Simulation summary

Formula & Symmetry & System & Method & Remark & Result \\
\hline
Ta2NbAu2 & I4/mmm & (001) surface & the study of adsorption in HSE06+D4 (starting from r2SCAN's structures) & - & H adsorption energy (HSE06+D4) -0.43 eV; ΔE_ads(CH₃) at the HSE06-D4 level 0.81 eV; difference in adsorption energies (H minus CH₃) at the HSE06-D4 level -1.24 eV \\
(010)-oriented Cu₂ZnSiS₄ surface & Pc, #7 & - & the study of adsorption in HSE06+D4 (starting from r2SCAN's structures) & - & H adsorption energy (HSE06+D4) 1.49 eV \\
(0001)-oriented MgGeTeO₆ surface & P-31c, #163 & - & the study of adsorption in HSE06+D4 (starting from r2SCAN's structures) & - & H adsorption energy (HSE06+D4) 0.55 eV \\
(010)-oriented CaAl₂O₄ surface & P2₁/m, #11 & slab: large & the study of adsorption in HSE06+D4 (starting from r2SCAN's structures) & at this coverage & H adsorption energy (HSE06+D4) 1.68 eV \\
(0001)-oriented LaRh₃ surface & P6₃/mmc, #194 & - & the study of adsorption in HSE06+D4 (starting from r2SCAN's structures) & - & H adsorption energy (HSE06+D4) -0.97 eV \\
YSbSe3 & P21/m & (001) surface & the study of adsorption in HSE06+D4 (starting from r2SCAN+rVV10's structures) & - & H adsorption energy (HSE06+D4) 1.26 eV \\
Ti2NbMo2 & R-3m & (11-20) surface & the study of adsorption in HSE06+D4 (starting from r2SCAN's structures) & - & H adsorption energy (HSE06+D4) -1.23 eV; N adsorption energy (HSE06+D4) -3.04 eV; HSE06+D4 adsorption energy difference (H minus N) 1.81 eV \\